DFT results

ScHf2Si2 (P4/mbm) was studied in r²SCAN, where its nearest neighbours (Si–Si) equals 2.46 Å, its nearest neighbours (Hf–Si) equals 2.75 Å and its nearest neighbours (Sc–Si) equals 2.78 Å. BaMgAgSn2 intermetallic (#119) was studied in r²SCAN, where its nearest neighbours (Ag–Sn) equals 2.88 Å, its nearest neighbours (Mg–Sn) equals 2.88 Å and its nearest neighbours (Ba–Sn) equals 3.69 Å. Mn2Ni9Sn intermetallic (#123) was studied in r²SCAN, where its nearest neighbours (Ni–Ni) equals 2.49 Å, its nearest neighbours (Mn–Ni) equals 2.50 Å and its nearest neighbours (Ni–Sn) equals 2.55 Å. CoPd3As2 (cobalt palladium arsenide) (#72) was studied in r²SCAN, where its nearest neighbours (Co–As) equals 2.31 Å and its nearest neighbours (Pd–As) equals 2.42 Å. Li2HfTiPt2In2 (P-4m2) was studied in r²SCAN, where its nearest neighbours (Li–In) equals 2.72 Å, its nearest neighbours (Li–Ti) equals 2.72 Å, its nearest neighbours (Pt–In) equals 2.76 Å, its nearest neighbours (Ti–Pt) equals 2.76 Å and its nearest neighbours (Hf–Pt) equals 2.79 Å. Within r²SCAN+U, MnF3 (manganese fluoride) (#150) is found to have a nearest neighbours (Mn–F) of 1.81 Å. Within r²SCAN, Ba2Sn3Sb (barium tin antimonide) (#69) is found to have a nearest neighbours (Sn–Sn) of 2.90 Å, a nearest neighbours (Sn–Sb) of 2.98 Å, a nearest neighbours (Ba–Sn) of 3.80 Å and a nearest neighbours (Ba–Sb) of 3.81 Å. Pt9In2Al (P4/mmm) was studied in r²SCAN, where its nearest neighbours (Pt–Al) equals 2.73 Å, its nearest neighbours (Pt–Pt) equals 2.73 Å and its nearest neighbours (Pt–In) equals 2.81 Å. Within r²SCAN, Sc2MgZr intermetallic (#123) is found to have a nearest neighbours (Sc–Zr) of 3.18 Å and a nearest neighbours (Sc–Mg) of 3.23 Å. BiScRuO6 (bismuth scandium ruthenium oxide) (#163) was studied in r²SCAN, where its nearest neighbours (Ru–O) equals 1.94 Å, its nearest neighbours (Sc–O) equals 2.08 Å and its nearest neighbours (Bi–O) equals 2.27 Å. Within r²SCAN+rVV10, TlMnTiTe3 (P21/m) is found to have a nearest neighbours (Mn–Te) of 2.64 Å, a nearest neighbours (Ti–Te) of 2.84 Å and a nearest neighbours (Tl–Te) of 3.43 Å. Within r²SCAN+rVV10, RbSb2S4 (#2) is found to have a nearest neighbours (S–S) of 2.09 Å, a nearest neighbours (Sb–S) of 2.42 Å and a nearest neighbours (Rb–S) of 3.36 Å. Zr2P3S (#99) was studied in r²SCAN, where its nearest neighbours (P–P) equals 2.55 Å, its nearest neighbours (Zr–S) equals 2.69 Å and its nearest neighbours (Zr–P) equals 2.70 Å. Within r²SCAN, LiTcF6 (lithium technetium fluoride) (#225) is found to have a nearest neighbours (Tc–F) of 1.87 Å and a nearest neighbours (Li–F) of 2.00 Å. Within r²SCAN+rVV10, Y4Bi2S9 (yttrium bismuth sulfide) (#165) is found to have a nearest neighbours (Y–S) of 2.69 Å and a nearest neighbours (Bi–S) of 2.78 Å. GaLi2GeS4 (#31) was studied in r²SCAN, where its nearest neighbours (Ga–S) equals 2.28 Å, its nearest neighbours (Ge–S) equals 2.30 Å and its nearest neighbours (Li–S) equals 2.43 Å. Within r²SCAN, ZnZr6N4 (Cmcm) is found to have a nearest neighbours (Zr–N) of 2.20 Å and a nearest neighbours (Zn–Zr) of 2.69 Å. Y3Ag4Sn4 intermetallic (#71) was studied in r²SCAN, where its nearest neighbours (Ag–Sn) equals 2.73 Å, its nearest neighbours (Y–Sn) equals 3.20 Å and its nearest neighbours (Y–Ag) equals 3.25 Å. Within r²SCAN, SrAu4Sb (strontium gold antimonide) (#216) is found to have a nearest neighbours (Au–Au) of 2.84 Å, a nearest neighbours (Au–Sb) of 3.33 Å and a nearest neighbours (Sr–Au) of 3.33 Å. Within r²SCAN+rVV10, Cs2PbSnI6 (cesium lead tin iodide) (#123) is found to have a nearest neighbours (Sn–I) of 3.07 Å, a nearest neighbours (Pb–I) of 3.11 Å and a nearest neighbours (Cs–I) of 4.37 Å. Within r²SCAN+rVV10, YFrSiS4 (#19) is found to have a nearest neighbours (Si–S) of 2.10 Å, a nearest neighbours (Y–S) of 2.76 Å and a nearest neighbours (Fr–S) of 3.48 Å. Within r²SCAN, Ca2AgGa7 (P-4m2) is found to have a nearest neighbours (Ga–Ga) of 2.46 Å, a nearest neighbours (Ag–Ga) of 2.61 Å and a nearest neighbours (Ca–Ga) of 3.24 Å. Within r²SCAN+U, Rb4CuCo2O7 (P-1) is found to have a nearest neighbours (Co–O) of 1.74 Å, a nearest neighbours (Cu–O) of 1.96 Å and a nearest neighbours (Rb–O) of 2.80 Å. Zr2AgC (zirconium silver carbide) (#166) was studied in r²SCAN, where its nearest neighbours (Zr–C) equals 2.30 Å and its nearest neighbours (Zr–Ag) equals 3.05 Å. Within r²SCAN+rVV10, Ra3Sc2S6 (radium scandium sulfide) (#139) is found to have a nearest neighbours (Sc–S) of 2.40 Å and a nearest neighbours (Ra–S) of 3.23 Å. AgF (silver fluoride) (#139) was studied in r²SCAN, where its nearest neighbours (Ag–F) equals 2.38 Å. Sr3Pd4Si2 (strontium palladium silicide) (#12) was studied in r²SCAN, where its nearest neighbours (Pd–Si) equals 2.39 Å and its nearest neighbours (Sr–Pd) equals 3.08 Å. Within r²SCAN, YPt5Ge (yttrium platinum germanide) (#123) is found to have a nearest neighbours (Pt–Ge) of 2.53 Å and a nearest neighbours (Y–Pt) of 2.86 Å. Within r²SCAN, YMgAgIn intermetallic (#216) is found to have a nearest neighbours (Mg–Ag) of 3.08 Å, a nearest neighbours (Y–Ag) of 3.08 Å and a nearest neighbours (Y–In) of 3.08 Å. Y2Fe3Ru (P63/mmc) was studied in r²SCAN, where its nearest neighbours (Fe–Fe) equals 2.58 Å, its nearest neighbours (Fe–Ru) equals 2.65 Å and its nearest neighbours (Y–Ru) equals 3.06 Å. CuNb2O6 (C2/m) was studied in r²SCAN, where its nearest neighbours (Nb–O) equals 1.79 Å and its nearest neighbours (Cu–O) equals 1.88 Å. Sc6FeCo5 intermetallic (#71) was studied in r²SCAN, where its nearest neighbours (Sc–Co) equals 2.71 Å and its nearest neighbours (Sc–Fe) equals 2.75 Å.